HSE run on monoclinic HfO8Ti3 in C2/m finished: computed smallest direct gap = 3.412 eV